With DFT-PBE, we obtain for LiSrLaSn3O9 (P3m1) a volumetric mass density of 5.921 g cm⁻³, an average nearest-neighbour interatomic distance of 2.129 Å, a cell parameter a of 5.782 Å, a length of lattice vector c of 7.106 Å and a mean bond length between the Sn site and its 6 nearest neighbours of 2.055 Å.
Calculations on 1T-tantalum diselenide with rev-vdW-DF2 yield a volumetric mass density of 8.587 g cm⁻³, an average nearest-neighbour interatomic distance of 2.606 Å, a cell parameter a of 3.469 Å, a length of lattice vector c of 6.287 Å and a mean bond length between the Ta site and its 6 nearest neighbours of 2.606 Å. In experiments on TaSe2 (P-3m1), the density is 8.569 g/cm³ (1T) and a = 3.48 Å (CdI2 type).